Computed values

At the LDA (VWN) level, MnIr in P4/mmm shows a DOS near E$_{F}$ (about ±0.4 eV) of 1.016 states/eV per atom and a largest local magnetic moment (spin contribution) of 1.756 Bohr magnetons.
At the MACE-MPA-0 (machine-learned potential) level, Ti$_{2}$LaKO$_{6}$ in P4/mmm shows a bulk modulus K of 181 GPa.
At the SG4 level, SnMg$_{2}$S$_{4}$ in I$\bar{4}$2m shows a theoretical band gap of 2.41 eV. When SnMg2S4 (orthorhombic, Pnma) is measured, the band gap is 2.05 eV (approximate).
According to LDA, GaCoFe in P3m1 has a volume of 10.9 Å³ per atom.
At the Stillinger-Weber (force field) level, ordered CdS$_{0.25}$Se$_{0.25}$Te$_{0.5}$ in Amm2 shows a volume of 29.9 Å³ per atom.
At the r²SCAN level, In$_{2}$Pt$_{5}$Sc in I4/mmm shows a DOS near E$_{F}$ (about ±0.2 eV) of 0.264 states/eV per atom.
According to r²SCAN, PdCoFe$_{2}$ in I4/mmm (on the lattice of Fe2CoNi) has a net magnetization of 1.86 Bohr magnetons per atom.
According to GGA-PBEsol, ordered Cs$_{0.5}$K$_{0.5}$GeAs in P3m1 has a median optical transition energy of 2.988 eV.
According to GGA-PBEsol, FeZrSb in P6$_{3}$mc has a unit-cell edge length a of 4.306 Å, a cell parameter along the c axis of 6.649 Å, a crystallographic density D$_{x}$ of 8.363 g cm⁻³ and a mean nearest-neighbour (NN) spacing of 2.613 Å.
At the GGA-PBEsol level, GaSc$_{4}$YN$_{6}$ in P3m1 shows a bulk modulus K of 204 GPa.
At the PET-OMat-S (machine-learned potential) level, BiSb3Te6 in C2/m (C2/m order with 37% unlike pairs) shows a volume of 33.7 Å³ per atom.
At the HSE level, In$_{7}$P$_{5}$As$_{2}$ in I$\bar{4}$m2 (+4.5% biaxial strain in the (100) plane) shows a theoretical band gap of 0.34 eV.
According to GGA-PBEsol, Ba$_{2}$As$_{2}$O$_{7}$ in C2/m has a theoretical direct band gap of 3.531 eV.
According to r²SCAN, InBNSb in P3m1 has a volume of 17.3 Å³ per atom.
According to LDA, SiBr$_{4}$ in I$\bar{4}$3m (at 0.5 GPa) has a direction-averaged hole mass m$_{h}$ (harmonic mean) of 1.546 mₑ.
According to r²SCAN, Al$_{3}$CoAg$_{2}$ in P4/mmm has a C13 of 118.9 GPa, a C33 of 129.8 GPa, a C44 of 79.58 GPa, a largest local magnetic moment (spin contribution) of 0.974 Bohr magnetons, a Poisson's ratio from the Hill-averaged bulk and shear moduli of 0.341 and an isotropic aggregate V$_{P}$ of 5.252 km s⁻¹.